Within r2SCAN+U, the (01-12) facet of MoGaF$_6$ in R-3 (top layer F, then 2 F) is found to have a vertical relaxation of surface fluorine (negative towards the centre of the slab) of -0.01 Å.

Mo$_2$O$_{11}$P$_2$ in Pnma was studied in r2SCAN with HSE06 band edges, where its p-type doping limit above the VBM equals 1.79 eV.

Within r2SCAN, the (100) facet of Pd$_{10}$Mg$_5$Si$_{16}$ in F-43m (top layer 2 Si, then 2 Si and MgPd$_4$) is found to have a WF of 4.77 eV.

A Zr substitutional on Al (Zr$_{\mathrm{Al}}$) in AlN was studied in PBE0, where its donor level (0/+1) above E$_v$ equals 4.97 eV and its acceptor level (−1/0) above E$_v$ equals 5.64 eV.

Within r2SCAN+rVV10 with HSE06 band edges, Br on Se's site in Te2Se in P63mc (in the growth that favours it most) is found to have a formation energy with the Fermi level at midgap of 0.46 eV.

The (201) surface of BaPd2S4 in P21/m (ending in S (out of 3 S) over S, 2 S (out of 3 S) and BaPd) was studied in r2SCAN, where its E$_{surf}$ equals 0.54 J/m^2.

Within RPA+ on r2SCAN's orbitals, migration of the Li interstitial in rhombohedral AlLaO$_3$ (q=+1) (remark: this method missed its lab check) is found to have an E$_m$ (3D) of 0.62 eV.

Within r2SCAN, the (100) facet of Ni$_3$B in Pnma (top layer Ni, then B) is found to have an average surface stress (f$_{xx}$ + f$_{yy}$)/2 (positive in tension) of 2.7 N/m.

Within PBE0, a N substitutional on O next to an O vacancy (N$_{\mathrm{O}}$–V$_{\mathrm{O}}$) in cubic Sc$_2$O$_3$ is found to have a transition level (+2/+4) above E$_v$ of 1.84 eV, a double donor level (+1/+2) above E$_v$ of 2.03 eV, a donor level (0/+1) above E$_v$ of 4.25 eV and an acceptor level (−1/0) above E$_v$ of 4.94 eV.

Within r2SCAN with HSE06 band edges, an O substitutional on N (O$_{\mathrm{N}}$) in α-SrCN$_2$ (4c lattice site at (0.42, 0.25, 0.32) in reduced coordinates) is found to have a N$_{unpaired}$ (q = +1) of 0.00, a N$_{unpaired}$ (q = 0) of 1 and a N$_{unpaired}$ (q = -1) of 0.00.

V$_2$MgI$_6$ in C2/m was studied in r2SCAN+U+rVV10, where its energy per unit area required to peel a layer from the bulk equals 12.8 meV/Å^2, its exfoliation energy E$_{exf}$ equals 62 meV atom⁻¹ and its monolayer IP equals 5.93 eV.

Within r2SCAN+rVV10, the (0001) surface of PbSnTe2 in R-3m (ending in half a plane of Sn over Te, from the bulk band edges) is found to have a valence band maximum below the vacuum level of 4.30 eV.

A Be substitutional on B next to a Mg substitutional on B (Be$_{\mathrm{B}}$–Mg$_{\mathrm{B}}$) in h-BN was studied in PBE0 (remark: Be_B–Mg_B(+2) can rearrange into a lower defect; the host may rearrange around Be_B–Mg_B(+1)), where its double donor level (+1/+2) above E$_v$ equals 0.61 eV.

Se on P's site in BaAu2P4 in Fddd (in the growth that favours it most) was studied in r2SCAN with HSE06 band edges (remark: further charges may be stable), where its defect formation energy at the valence band maximum (q = +1) equals 1.70 eV and its defect formation energy at the valence band maximum (q = -1) equals 3.80 eV.

the (1̄21) triclinic Tm₂(C₂O₄)₃·6H₂O surface in P1̄ (top layer TmC₂O₆H₅, then CO₃H, from the bulk band edges) was studied in r2SCAN+rVV10 (remark: 4f levels left out), where its E$_{vac}$ − E$_{CBM}$ equals 3.58 eV.

A Ge substitutional on Sb (Ge$_{\mathrm{Sb}}$) in CsSbF$_6$ in R-3 was studied in r2SCAN with HSE06 band edges (remark: further charges may be stable), where its acceptor level (−1/0) above E$_v$ equals 4.31 eV and its acceptor level (−1/0) below E$_c$ equals 3.54 eV.

H vacancy in C15H12Br2N2O3 in Cc (site 4a at 0.25 0.03 0.76) was studied in r2SCAN+rVV10 with HSE06 band edges (remark: further charges may be stable), where its 0–0 transition energy for hole capture starting from charge state -1 equals 1.62 eV, its Franck-Condon shift d$_{FC}$ for capture of a hole by a center of charge -1 equals 0.33 eV, its average phonon energy for hole capture in charge state -1 equals 110 meV, its classical energy barrier for hole capture by multiphonon emission at charge -1 equals 1.27 eV, its vertical emission energy for radiative hole capture by the -1 state equals 1.29 eV and its FWHM at room temperature of the luminescence from hole capture by a centre of charge -1 equals 0.45 eV.

Within r2SCAN with HSE06 band edges, a N substitutional on O (N$_{\mathrm{O}}$) in ScInB$_2$O$_6$ in R-3 (remark: further charges may be stable) is found to have an emission FWHM at room temperature for electron capture in charge state 0 of 0.77 eV.

Within r2SCAN, a neutral V vacancy in Mn2VAl in Fm-3m (V-rich) is found to have a ΔE$_f$ of 2.48 eV.

Within r2SCAN+rVV10 with HSE06 band edges, a Fe substitutional on Mg (Fe$_{\mathrm{Mg}}$) in MgY$_2$Se$_4$ spinel is found to have a ZPL of the conduction-band-to-defect transition (initial charge state +1) of 1.24 eV, a lattice relaxation energy for electron capture by the +1 charge state of 0.39 eV, an average vibrational quantum for electron capture by a centre of charge +1 of 25 meV, a lower limit of the Huang-Rhys parameter for electron capture at q = +1 of 15.7, a classical electron capture barrier for charge state +1 of 0.45 eV and an emission peak energy for radiative electron capture in charge state +1 of 0.84 eV.

Within r2SCAN+U, the (101) facet of Rh2O3(II)-type Fe$_2$O$_3$ in Pbcn (top layer O, then Fe) is found to have an energy of occupied surface states above the valence band maximum of 0.17 eV and an average surface stress (f$_{xx}$ + f$_{yy}$)/2 (positive in tension) of -1.8 N/m.

The (100) surface of Sr3SiO5 in I4/mcm (ending in Sr over 2 O, from the bulk band edges) was studied in r2SCAN (remark: The ionisation energy lies outside the usual range, so it may be wrong), where its E$_{vac}$ − E$_{CBM}$ equals -2.90 eV.

Within r2SCAN+rVV10, the (01-12) facet of SnHgSe in P3m1 (top layer Se, then Sn and, on the other side, top layer Hg, then Sn) is found to have a mean E$_{surf}$ of 0.35 J/m^2 and a mean tensile surface stress τ (in-plane average) of 0.6 N/m.

Within HSE06, the (100) facet of gamma-BaP$_2$O$_6$ (top layer O, then O and Ba, from the bulk band edges) is found to have a valence band maximum below the vacuum level of 8.16 eV.